Calculated properties

Within DFT (PBE), the (110) surface of β-Y2Si2O7 (C2/m) (10.8 Å film) is found to have an ionization energy of 6.31 eV. Within hybrid DFT (HSE06), a 2D slab of AlGaO3 (remark: doubtful) is found to have an ionization energy of 9.71 eV.